First-principles data

alpha-elemental magnesium by PBE → density of states within about 0.2 eV of the Fermi level 0.432 states/eV per atom, Drude plasma energy (mean over directions) 7.770 eV, Drude plasma energy (in the basal plane) 7.588 eV, Drude plasma energy (along c) 8.121 eV, resistivity times mean free path, ρλ (mean over directions) 9.368 10⁻¹⁶ Ω m², resistivity times mean free path, ρλ (in the basal plane) 9.662 10⁻¹⁶ Ω m²
AgW in Cmmm, #65, external pressure of 7.5 GPa by PBEsol → density of states within about 0.2 eV of the Fermi level 0.624 states/eV per atom, mean Fermi velocity 5.829 10⁵ m/s
YNiC2 in Amm2 by r2SCAN → density of states within about 0.2 eV of the Fermi level 0.282 states/eV per atom, mean Fermi velocity 3.926 10⁵ m/s
BrPW in P-6m2, #187, with the lattice vectors of WPI by LDA → density of states within about 0.2 eV of the Fermi level 0.967 states/eV per atom
In2PBi in R3m, on the lattice of In2PSb by r2SCAN → density of states within about 0.2 eV of the Fermi level 0.097 states/eV per atom
S6SnWZr in P3m1, #156 by LDA → density of states within about 0.2 eV of the Fermi level 0.207 states/eV per atom
Bi2FeSe4, ultrathin sheet, in-plane strain: +1.5%, biaxial by MS2 → density of states within about 0.2 eV of the Fermi level 0.414 states/eV per atom, spin polarisation near the Fermi level -74.31 %, largest spin moment on one atom 3.276 μB
CoO4Pb2Zn in P4/mmm, #123 by rVV10 → density of states within about 0.2 eV of the Fermi level 0.527 states/eV per atom, spin polarisation near the Fermi level -73.47 %, largest spin moment on one atom 1.786 μB
CuF2I2Sb in P4mm, #99 by PBE+D3 → density of states within about 0.2 eV of the Fermi level 0.096 states/eV per atom
B2 NiAl in Pm-3m, -1.6% biaxial strain in the (111) plane by PBE → density of states within about 0.2 eV of the Fermi level 0.406 states/eV per atom, mean Fermi velocity 7.367 10⁵ m/s, energy relative to the unstrained cell 7.051 meV/atom, mean in-plane stress, positive in tension -6.003 GPa
ordered TiS0.5Se1.5, ultrathin sheet by PBE → density of states within about 0.2 eV of the Fermi level 0.247 states/eV per atom
CrSe2 in P-3m1 by optB88-vdW → density of states within about 0.2 eV of the Fermi level 0.589 states/eV per atom, mean Fermi velocity 3.756 10⁵ m/s, spin polarisation near the Fermi level 63.34 %, largest spin moment on one atom 2.576 μB
MoS10Ta4, ultrathin sheet, in-plane strain: +1.6%, biaxial by PBE → density of states within about 0.2 eV of the Fermi level 0.522 states/eV per atom, energy relative to the unstrained cell 7.622 meV/atom, mean in-plane stress, positive in tension 2.338 N/m
HfMoN2W2 in P4mm, #99 by LDA → density of states within about 0.2 eV of the Fermi level 0.328 states/eV per atom
RuCoAl2 in Fm-3m by WC (remark: doubtful) → density of states within about 0.2 eV of the Fermi level 0.534 states/eV per atom
rock-salt scandium monoselenide in Fm-3m, #225, uniaxial strain ε = +0.8% along [111] by WC → density of states within about 0.2 eV of the Fermi level 0.641 states/eV per atom, mean Fermi velocity 6.247 10⁵ m/s, energy relative to the unstrained cell 0.466 meV/atom, uniaxial stress, positive in tension 0.493 GPa
monoclinic tungsten diphosphide, under biaxial strain of +1% in the (100) plane by PBEsol → density of states within about 0.2 eV of the Fermi level 0.270 states/eV per atom, energy relative to the unstrained cell 3.481 meV/atom, mean in-plane stress, positive in tension 3.907 GPa
MoN4Nb2Zr in Cm, #8 by PBEsol → density of states within about 0.2 eV of the Fermi level 0.306 states/eV per atom
L10 PdPt, under biaxial strain of -0.5% in the (001) plane by PBE → density of states within about 0.2 eV of the Fermi level 1.787 states/eV per atom
CoFeNiPt in Pmmm, #47, under biaxial strain of -0.8% in the (010) plane by optB88-vdW → density of states within about 0.2 eV of the Fermi level 0.739 states/eV per atom, mean Fermi velocity 3.652 10⁵ m/s, spin polarisation near the Fermi level -48.43 %, largest spin moment on one atom 2.926 μB, energy relative to the unstrained cell 1.381 meV/atom, mean in-plane stress, positive in tension -2.442 GPa
MoReS4 in P-6m2, #187, external pressure of 1.5 GPa by LDA → density of states within about 0.2 eV of the Fermi level 0.522 states/eV per atom
GaIn2Sb3 in P-3m1, #164 by r2SCAN → density of states within about 0.2 eV of the Fermi level 0.567 states/eV per atom
InPdSn4Y2 in P4/mmm, #123 by revPBE → density of states within about 0.2 eV of the Fermi level 0.478 states/eV per atom
Sr2HfRuO6 in P4/mmm, -0.8% biaxial strain in the (100) plane by PBE (remark: doubtful) → density of states within about 0.2 eV of the Fermi level 0.250 states/eV per atom, spin polarisation near the Fermi level -54.65 %, largest spin moment on one atom 1.380 μB, energy relative to the unstrained cell 1.858 meV/atom
A15 AuTa3, under biaxial strain of +3% in the (110) plane by r2SCAN → density of states within about 0.2 eV of the Fermi level 1.267 states/eV per atom
In4NSb3 in P-43m, #215 by r2SCAN → density of states within about 0.2 eV of the Fermi level 0.365 states/eV per atom
tetragonal ferrous telluride by LDA → density of states within about 0.2 eV of the Fermi level 0.800 states/eV per atom, mean Fermi velocity 2.935 10⁵ m/s, spin polarisation near the Fermi level -7.74 %, largest spin moment on one atom 1.978 μB, energy relative to the P63/mmc structure -16.11 meV/atom; vs expt.: ordered moment = 2.3 μB (for Fe, approximate)
Fe2PdPt in P4/mmm, #123 by PBE → density of states within about 0.2 eV of the Fermi level 0.659 states/eV per atom, mean Fermi velocity 4.665 10⁵ m/s, spin polarisation near the Fermi level -51.88 %, largest spin moment on one atom 2.948 μB
gadolinium copper oxide in I4/mmm, #139, -1.5% strain along the [001] axis, no transverse cell relaxation by PBE (remark: doubtful) → density of states within about 0.2 eV of the Fermi level 0.112 states/eV per atom, spin polarisation near the Fermi level 8.31 %
LuNbTe2 in P-3m1, #164 by LAK → density of states within about 0.2 eV of the Fermi level 0.392 states/eV per atom, mean Fermi velocity 3.190 10⁵ m/s
WN in P63mc by PBE → density of states within about 0.2 eV of the Fermi level 0.713 states/eV per atom, mean Fermi velocity 3.464 10⁵ m/s, energy relative to the I4/mmm structure 11.48 meV/atom
GaLi3 in Fm-3m, #225, uniaxial strain ε = -0.5% along [111] by LDA → density of states within about 0.2 eV of the Fermi level 0.407 states/eV per atom, mean Fermi velocity 7.924 10⁵ m/s